Calculated properties

La4Pd2N in C2/m, No. 12
functional: r²SCAN
incompressibility: 62 GPa

BaIrPd2In4 in R-3m, No. 166
functional: r²SCAN
incompressibility: 69 GPa

CrNiAl12 in Amm2, No. 38
functional: r²SCAN
incompressibility: 104 GPa

HfV6Sn6 in P6/mmm
functional: r²SCAN
incompressibility: 113 GPa

AuGaSe2 in P42/m, No. 84
functional: r2SCAN+rVV10
incompressibility: 16 GPa

TiSnO4 in I41md, No. 109
functional: r²SCAN
incompressibility: 219 GPa

nickel selenide in R-3m, No. 166
functional: r2SCAN+rVV10
incompressibility: 46 GPa

Ti6ZnTe2 in P-62m
functional: r²SCAN
incompressibility: 120 GPa